DFT results

1. RbTlGa2Te3 [C2/m], (131) surface: r2SCAN+rVV10 valence band maximum below the vacuum level 4.29 eV